* Ge(100)-(2×1), with one Cl on each dimer atom, etch step Br(g) → Br (on the site's own Ge), with none of the surface's bonds parted (the first reaction of Br• near the Ge-Ge dimer bond of (*Ge)2(*GeCl)GeCl), 1.28 nm² cell: r2SCAN+rVV10 (remark: not checked against measurements; without the halogen atom's spin-orbit coupling) ΔE_ads before reaction (negative if bound) -0.25 eV
* bare α-quartz SiO2(0001), closed by siloxane bridges, etch step (*O)3SiF + HF(g) → (*O)2SiF2 + *OH (HF breaking the Si-O back bond; once the site has reacted with 1 HF), 1.44 nm² cell: rev-vdW-DF2//r2SCAN+rVV10 (remark: not checked against measurements) ΔE_ads prior to reaction (< 0 when bound) -0.29 eV, ΔE (separated reactants → product) 0.18 eV, ΔEr for the best of the sites examined (separated reactants to product) -0.34 eV
* clean (110)-oriented GaSb surface, reaction GeH4(g) → GeH3* + H* (dissociative adsorption; GeH3 goes to the Ga atom and H to the Sb atom) at two bonded surface atoms (bare Ga and bare Sb), cell cross-section 1.58 nm² parallel to the surface: r2SCAN+rVV10 (remark: not checked against measurements) adsorption energy of the reactant before it reacts (negative values mean binding) -0.34 eV, reaction energy ΔE, separated reactants → product -0.05 eV, energy of reaction from isolated reactants to product, at the best site identified -0.64 eV
* chlorinated m-HfO₂(1̄11), Cl areal density 9.2 × 10¹⁴ cm⁻², ligand transfer Cl* + HBr → Br* + HCl, which hands Br to a top Hf atom (originally bonded to 4 O and 3 Cl), simulation cell with a 1.31 nm² cross-section parallel to the surface: HSE06-D3(BJ)//r2SCAN+rVV10 (remark: not checked against measurements; includes the strain of a crowded layer) ΔE_ads before reaction (negative if bound) -0.29 eV
* NH-terminated TiN(111) with NH at every N site of the next layer, reaction N-H* + Ta(NMe2)5 → N-Ta(NMe2)4* + HNMe2 (first ligand exchange), cell cross-section 0.93 nm² parallel to the surface: r2SCAN+rVV10 (remark: not checked against measurements) adsorption energy of the reactant before it reacts (negative values mean binding) -0.95 eV, reaction energy ΔE, separated reactants → separated products 0.09 eV, reaction energy at the most stable site found, from separated reactants to separated products -0.61 eV, energy of the adsorbed products relative to the separated reactants, before desorption 0.95 eV
* clean (101̄0)-oriented GaN surface, reaction AlCl3(g) → AlCl2* + Cl* (dissociative adsorption; AlCl2 goes to the N atom and Cl to the Ga atom) at two top atoms that face each other across a trough (bare Ga and bare N), cell cross-section 1.32 nm² parallel to the surface: RPBE//r2SCAN+rVV10 (remark: not checked against measurements) adsorption energy of the reactant before it reacts (negative values mean binding) -2.00 eV, reaction energy ΔE, separated reactants → product -1.90 eV
* otherwise H-covered InN(0001), reaction AlCl3(g) + NH2* → NH(AlCl2)* + HCl(g) (exchange with a surface group; the two bonds swap partners) at a surface In atom, H on three top atoms in four, a neighbouring In bears H, 1.30 nm² cell: RPBE//r2SCAN+rVV10 (remark: not checked against measurements; the surface rearranged as it relaxed) adsorption energy of the reactant before it reacts (negative values mean binding) -1.55 eV
* Cl-terminated Si(111), reaction GeH2(g) + Cl* → GeH2Cl* (insertion in a surface bond) at a surface Si atom, calculated in a cell of 1.15 square nanometers: HSE06-D3(BJ)//r2SCAN+rVV10 (remark: not checked against measurements) ΔE_ads of the pre-reaction complex (negative when bound) -0.36 eV, product energy relative to the isolated reactants -1.88 eV
* AlN(101̄0) passivated with NH₂ on Al and H on N, one on each top-layer atom, reaction N-AlMe2* + NH2 → N-AlMe(NH2)* + Me (ligand's substitution by a radical; following N-H* + AlMe3 → N-AlMe2* + CH4; the grafted Al is bonded to one N and one NH2 of the surface), cell cross-section 0.93 nm² parallel to the surface: RPBE//r2SCAN+rVV10 (remark: not checked against measurements) adsorption energy of the reactant before it reacts (negative values mean binding) 0.01 eV, reaction energy ΔE, separated reactants → separated products -1.16 eV, energy of the adsorbed products relative to the separated reactants, before desorption -1.08 eV, product desorption energy -0.08 eV
* (0001) surface of α-Al₂O₃, hydroxylated with 15.3 bridging OH per nm², reaction O-Zr(NEtMe)3* + H2O → O-Zr(NEtMe)2(OH)* + HNEtMe (co-reactant's ligand exchange; following O-H* + Zr(NEtMe)4 → O-Zr(NEtMe)3* + HNEtMe; the grafted Zr is bonded to one O and two OH of the surface), calculated in a cell of 1.37 square nanometers: r2SCAN+rVV10 (remark: not checked against measurements) ΔE_ads of the pre-reaction complex (negative when bound) -0.69 eV, overall reaction energy ΔE (isolated reactants → isolated products) -0.66 eV, reaction energy from separated reactants to separated products at the most favorable site found -0.76 eV, reaction energy ΔEr before product desorption, referenced to the separated reactants -0.78 eV, gaseous product desorption energy 0.13 eV
* InF3(01-12), ligand transfer F* + BCl3 → Cl* + BFCl2, which hands Cl to a top In atom (originally bonded to 6 F; already with 2 Cl in place of as many F), 1.17 nm² cell: rev-vdW-DF2//r2SCAN+rVV10 (remark: not checked against measurements) ΔE_ads before reaction (negative if bound) -1.35 eV
* β-Si₃N₄(0001) slab capped with 6.0 NH₂/nm² and 6.0 NH/nm², etch step (*N)SiF3 + SF4(g) → *N(SF3) + SiF4(g) (SF4 breaking the last Si-N back bond; once the site has reacted with 2 HF; the site also has a dative bond), computational cell spanning 1.50 nm² in the surface plane: HSE06-D3(BJ)//r2SCAN+rVV10 (remark: not checked against measurements; the reference surface relaxed to a lower form) ΔE_ads prior to reaction (< 0 when bound) -0.47 eV, reaction energy from separated reactants to separated products at the most favorable site found -0.63 eV
* 4H-SiC(0001) with 1 ML OH (one per top Si), reaction O-H* + ZnEt2 → O-ZnEt* + C2H6 (first ligand exchange), calculated in a cell of 0.98 square nanometers: rev-vdW-DF2//r2SCAN+rVV10 (remark: not checked against measurements; on the hexagonally stacked one of this polytype's two terraces) ΔE_ads of the pre-reaction complex (negative when bound) -0.42 eV, overall reaction energy ΔE (isolated reactants → isolated products) -1.56 eV, reaction energy ΔEr before product desorption, referenced to the separated reactants -1.79 eV, gaseous product desorption energy 0.23 eV
* clean wurtzite ZnO(101̄0) surface, reaction ZnEt2 → ZnEt* + Et* (dissociative adsorption), cell cross-section 1.34 nm² parallel to the surface: r2SCAN+rVV10 (remark: not checked against measurements) adsorption energy of the reactant before it reacts (negative values mean binding) -1.80 eV, reaction energy ΔE, separated reactants → product -1.78 eV, energy of reaction from isolated reactants to product, at the best site identified -1.83 eV
* dimerized Si₀.₅Ge₀.₅(100)-(2×1) with all dimer atoms singly capped by fluorine, etch step F2(g) → F (on a further Ge) + F (on the site's neighbour Ge and a further Si), with the surface's Ge-Si parted (the first reaction of F2 near the Ge-Ge back bond of (*Ge)(*Si)(*SiF)GeF), near the site: one Ge that starts bonded to Si at 2.37, Ge at 2.43, Ge at 2.45 and Ge at 2.45 Å, 1.22 nm² cell: HSE06-D3(BJ)//r2SCAN+rVV10 (remark: not checked against measurements; one random arrangement of the alloy) ΔE_ads prior to reaction (< 0 when bound) 0.02 eV, ΔE (separated reactants → product) -4.84 eV
* clean InAs(110), reaction H2Se(g) → SeH* + H* (dissociative adsorption; SeH goes to the In atom and H to the As atom) at two bonded surface atoms (bare In and bare As), 1.57 nm² cell: rev-vdW-DF2//r2SCAN+rVV10 (remark: not checked against measurements) adsorption energy of the reactant before it reacts (negative values mean binding) -0.74 eV, reaction energy ΔE, separated reactants → product -0.92 eV
* clean (001) surface of GaAs in the c(4×4)α reconstruction, reaction Ga(C2H5)3(g) → Ga(C2H5)2* + C2H5* (dissociative adsorption; Ga(C2H5)2 goes to the As atom and C2H5 to the Ga atom) at the two atoms of one dimer (bare Ga and bare As), at the center dimer of a dimer block, 1.28 nm² supercell: rev-vdW-DF2//r2SCAN+rVV10 (remark: not checked against measurements) adsorption energy of the reactant before it reacts (negative values mean binding) -0.70 eV, reaction energy ΔE, separated reactants → product -1.37 eV
* bare InP(110), etch step PF3(g) → F (on 1 In) + PF2 (on 1 P) (PF3 breaking its P-F bond), 1.47 nm² cell: ωB97M-V//r2SCAN+rVV10 (remark: not checked against measurements) ΔE_ads before reaction (negative if bound) -0.41 eV, ΔE_rxn (separated reactants → product) -0.09 eV
* bare bixbyite Y2O3(111), ligand transfer O* + COF2 → O-COF* + F*, which hands F to a top Y atom (originally bonded to 5 O), 1.94 nm² cell: HSE06-D3(BJ)//r2SCAN+rVV10 (remark: not checked against measurements) ΔE_ads before reaction (negative if bound) -2.24 eV, ΔE_rxn (separated reactants → product) -2.87 eV
* clean GaP(110), reaction SbH3(g) → SbH2* + H* (dissociative adsorption; SbH2 goes to the Ga atom and H to the P atom) at two bonded surface atoms (bare Ga and bare P), 1.25 nm² cell: RPBE//r2SCAN+rVV10 (remark: not checked against measurements) ΔE_ads of the pre-reaction complex (negative when bound) -0.09 eV, product energy relative to the isolated reactants -0.49 eV
* clean (1̄11) face of m-ZrO₂, reaction Zr(NMe2)4 → Zr(NMe2)3* + NMe2* (dissociative adsorption), calculated in a cell of 1.33 square nanometers: HSE06-D3(BJ)//r2SCAN+rVV10 (remark: not checked against measurements) ΔE_ads of the pre-reaction complex (negative when bound) -3.97 eV, reaction energy referenced to the separated reactants, for the most favorable site found -4.38 eV
* sphalerite-type ZnS(110) carrying one H₂S per surface Zn atom, one in three dissociated to SH and H, reaction S-H* + SiMe3(NMe2) → S-SiMe3* + HNMe2 (first ligand exchange), cell cross-section 1.22 nm² parallel to the surface: r2SCAN+rVV10 (remark: not checked against measurements; a more strongly bound state lies off this path; the reference surface relaxed to a lower form) adsorption energy of the reactant before it reacts (negative values mean binding) -0.44 eV
* (110) ZnF₂, ligand transfer F* + SnCl4 → Cl* + SnFCl3, which hands Cl to a top Zn atom (originally bonded to 5 F), simulation cell with a 1.65 nm² cross-section parallel to the surface: HSE06-D3(BJ)//r2SCAN+rVV10 (remark: not checked against measurements) ΔE_ads before reaction (negative if bound) -1.21 eV, ΔE from separated reactants to adsorbed products, prior to desorption -1.51 eV, E_rxn for the most stable form of the surface found, isolated reactants to isolated products 0.13 eV
* H-terminated Ge(001)-(2×1), reaction GeH3SiH3(g) + H* → GeH3* + SiH4(g) (exchange with a surface group; the two bonds swap partners) at a surface Sn atom next to Ge, cell cross-section 2.56 nm² parallel to the surface: rev-vdW-DF2//r2SCAN+rVV10 (remark: not checked against measurements) adsorption energy of the reactant before it reacts (negative values mean binding) -0.31 eV, reaction energy at the most stable site found, from separated reactants to separated products -0.55 eV